Simulation summary

Formula	Case	Functional	Remark	Result
(0001)-oriented wurtzite-type Al₀.₆₇Sc₀.₃₃N between Ru(0001) electrodes at zero bias	8 cation planes thick, ordered alloy with zigzag chains of the rarer cation, hcp Ru strained to fit the film, abrupt single-domain model, with 1/3 N added for each outermost cation at its top interface, polarized toward the top interface, at the interface that the polarization points away from	r²SCAN+rVV10	not checked against measurements	distance between the film's outermost cation plane and the first electrode plane 2.56 Å; buckling Δz of the first electrode plane 0.23 Å; net Bader charge on the half of the electrode adjacent to the interface 2.07 e/nm²; average atoms-in-molecules (AIM) charge q(N) of the film's outermost nitrogen -1.92 e; maximum protrusion of film nitrogen beyond the film's outermost cations 0.83 Å
a shorted capacitor of polar (Pca21) ZrO2 (001) between Ti-ended TiN(111) electrodes	8 cation planes thick, rock-salt TiN strained to fit the film, abrupt single-domain model, polarization counted from cubic fluorite, with 1 O added for each outermost cation at its top interface, polarized toward the top interface, at the interface that the polarization points away from	r²SCAN+rVV10	not checked against measurements	distance between the film's outermost cation plane and the first electrode plane 2.81 Å; buckling Δz of the first electrode plane 0.16 Å; net Bader charge on the half of the electrode adjacent to the interface 6.09 e/nm²; average atoms-in-molecules (AIM) charge q(O) of the film's outermost oxygen -1.41 e; maximum protrusion of film oxygen beyond the film's outermost cations 1.67 Å
a shorted capacitor of polar (Pca21) HfO2 (001) between W(110) electrodes	8 cation planes thick, bcc W strained to fit the film, abrupt single-domain model, polarization counted from cubic fluorite, with 1 O removed for each outermost cation at its top interface, polarized away from the top interface, at the interface that the polarization points away from	r²SCAN+rVV10	not checked against measurements	distance between the film's outermost cation plane and the first electrode plane 2.59 Å; buckling Δz of the first electrode plane 0.15 Å; net Bader charge on the half of the electrode adjacent to the interface -3.77 e/nm²
(0001)-oriented wurtzite-type AlN between Ru(0001) electrodes at zero bias	8 cation planes thick, hcp Ru strained to fit the film, abrupt single-domain model, with 1 N added for each outermost cation at its top interface, polarized away from the top interface, at the interface that the polarization points away from	r²SCAN+rVV10	not checked against measurements	distance between the film's outermost cation plane and the first electrode plane 3.31 Å; buckling Δz of the first electrode plane 0.22 Å; net Bader charge on the half of the electrode adjacent to the interface 7.01 e/nm²; average atoms-in-molecules (AIM) charge q(N) of the film's outermost nitrogen -1.22 e; maximum protrusion of film nitrogen beyond the film's outermost cations 2.20 Å